Computed values

* bare Si(100) surface with buckled (asymmetric) dimers ordered p(2×2), reaction HfCl4 → HfCl3* + Cl* (dissociative adsorption), 1.18 nm² supercell: r2SCAN+rVV10 new Hf-Si bond length in the product 2.65 Å, new Cl-Si bond length in the product 2.08 Å
* 4H-SiC(0001):H (one Si–H bond per topmost Si), reaction Si-H* + HfCl4 → Si-HfCl3* + HCl, surface cell area 0.98 nm²: r2SCAN+rVV10 (remark: on the hexagonally stacked one of this polytype's two terraces) newly formed Hf-Si bond length in the product 2.88 Å